Computed values

PET-OMAD-S (machine-learned potential) run on CaMgSn (F-43m) finished: formation enthalpy = -0.5 eV/atom
PET-OMat-S (machine-learned potential) run on IrNb7 (I4/mmm, no. 139) finished: formation enthalpy = -0.2 eV/atom
DFT-r2SCAN run on Ga3In3N4As2 (P3m1, no. 156) finished: formation enthalpy = -0.1 eV/atom
DFT (LDA) run on Li2Rb2SiO4 (C2/m, no. 12) (remark: doubtful: it includes the strain energy of another functional's geometry) finished: formation enthalpy = -2.2 eV/atom